Calculated properties

compound; symmetry; theory; remark; energy of mixing from Hg2GeSe4 and Mg2GeSe4 in the I-4 structure [meV/atom]
Mg3HgGe2Se8; C2; WC; doubtful: it includes the strain energy of another functional's geometry; -0.848